Calculated properties

Sc2NiIn8 (P4/mmm), neutral Sc vacancy, 33-atom cell / r²SCAN+rVV10 / density of states within about 0.4 eV of the Fermi level: 0.377 states/eV per atom